| formula | symmetry | system | theory | remark | highest-frequency Γ mode without LO–TO splitting [cm^-1] |
|---|---|---|---|---|---|
| BaPt₄Ga | F-43m | - | PET-OMat-S (machine-learned potential) | without LO-TO splitting | 184 |
| orthorhombic LaLuO₃ | - | -1% uniaxial strain parallel to [100] | GGA-PBEsol | without LO-TO splitting | 631 |
| chalcopyrite CdGeP₂ | - | (110)-plane biaxial strain: -2% | HISS | without LO-TO splitting | 427 |
| ordered Mg₀.₅Hg₀.₅Se | R-3m | - | r²SCAN | without LO-TO splitting | 250 |